Simulation summary

Compound & Symmetry & Case & Functional & Result \\
\hline
Ti16Ru15Ag & Fm-3m & - & r²SCAN & magnetic moment 0.00 μB per atom \\
rhombohedral Mg₂Ni₃Ga & R3̄m & carbon in an interstitial position (Cᵢ) & r²SCAN & E_bind (single C interstitial) -1.61 eV; partial atomic volume of a single added C atom 9.0 Å³; change in the cell's net magnetic moment due to a single carbon interstitial 0.00 Bohr magnetons \\